Simulation summary

Task: estimate the r2SCAN meta-GGA result for MoC(11-20) (P-6m2) (WC structure type, 16.0 Å relaxed slab, surface cell 1×1, mixed Mo+C terminations, cleavage spacing 1.46 Å, Mo atom lying 1.37 Å below the outermost atom).
Answer: outward displacement from the bulk site -0.01 Å, lateral displacement from the bulk site 0.01 Å, Bader charge 1.38 e and shortest Mo-C distance 2.145 Å

Q: What does DFT (PBEsol) give for ZrO2:(Sr,Nb) in the polar Pca2₁ phase, on 3.12% and 6.25% of cation sites respectively (zero pressure, single Zr29Nb2SrO64 SQS realization, lowest switching path found with all atoms free to move independently, 32 f.u.) (remark: not checked against measurements)?
A: The switching barrier is 29.1 meV per formula unit.

Q: What does RPBE give for interfacial diffusion of N at the Cu(111)/Ru(0001) coincidence interface (13:12 coincidence cell, rotation angle 16.1°, Ru strained by -2.7% and -2.7%) (remark: the same calculation in r2SCAN missed its lab check; an idealized interface; metastable, as the host can rebuild around the defect)?
A: The segregation energy from its most stable site in bulk Cu (negative if bound) is -1.74 eV.

Task: estimate the HSE06 (partly with r2SCAN force constants) + T-matrix and Boltzmann transport result for C on N's site in beta-Si3N4 (P63/m) (2c (on the threefold axis) N site, charge +1, C relaxed off the site, no free-carrier scattering, averaged over directions) (remark: the same calculation in r2SCAN missed its lab check on dopants that give free carriers; the defect's scattering is probably a little low; this method makes the pure crystal's conductivity far too high; a defect's relative effect may be much too large).
Answer: threshold defect concentration (lowering the lattice thermal conductivity at 300 K by 10%) 1.8e+19 cm⁻³ and threshold defect concentration (lowering the lattice thermal conductivity at 300 K by 50%) 3.1e+20 cm⁻³

Task: estimate the r2SCAN meta-GGA result for an O atom (bonded to 1 In, 1 Ga and 1 Zn; 3.33 Å from the defect) at an O vacancy holding one H (charge -1; as H on metal; the missing O was bonded to 1 Ga and 2 Zn; nearest metals Zn at 1.6 Å, Ga at 1.7 Å, Zn at 2.1 Å, Zn at 3.2 Å and Ga at 3.3 Å) in a-InGaZnO (In:Ga:Zn = 1:1:2) (remark: not checked against measurements; a learned potential made the glass; it may ionize in a larger cell; metals trap two of the electrons, and in HSE06 such forms are almost never as stable as charge +1; without the cell's charged background, about 0.2 eV higher per unit of positive charge; with the core hole its sign may differ).
Answer: initial-state O 1s binding-energy shift (relative to its element's mean in the defect-free film) -0.14 eV and initial-state O 1s binding-energy shift (relative to the same atom without the defect) -0.09 eV

Q: What does rev-vdW-DF2//r2SCAN+rVV10 give for the ligand transfer F* + SnCl4 → Cl* + SnFCl3, which hands Cl to a top In atom (originally bonded to 3 O and 3 F) on fluorinated In2O3(111) surface of the bixbyite phase at a F coverage of 3.4 nm⁻² (simulation cell with a 1.78 nm² cross-section parallel to the surface) (remark: not checked against measurements)?
A: The reaction energy (from the separated reactants to the separated products) is -0.03 eV, the reaction energy (from the separated reactants to the adsorbed products, before desorption) is -1.05 eV and the desorption energy of the gaseous product is 1.02 eV.

Task: estimate the r2SCAN+rVV10 result for acetic acid adsorbed on bare zinc-blende ZnS(110) (molecular adsorption, coverage 0.82 nm⁻²).
Answer: deformation energy of the surface 0.17 eV, deformation energy of the adsorbate 0.08 eV, interaction energy of the deformed adsorbate and surface -1.34 eV and nonlocal dispersion term of the adsorption energy -0.23 eV

Task: estimate the DD-PBE0 on HSE06 geometries result for a La_Zr-Y_Zr pair in zircon-type ZrSiO4 (charge 0, spin 1, about C1 symmetry, nucleus: O with 1 Si at 1.62 Å, 1 Zr at 2.17 Å and 1 Y at 2.62 Å, 6.99 Å from the atom with the most spin) (remark: the defect's images may have set the spin's place).
Answer: isotropic ¹⁷O hyperfine coupling a -16.2 MHz, axial ¹⁷O hyperfine coupling b (A∥ = a + 2b) -40.2 MHz, quadrupole coupling eQVzz/h of ¹⁷O -8.76 MHz and net spin on the atom (in its Voronoi cell) 0.491 electrons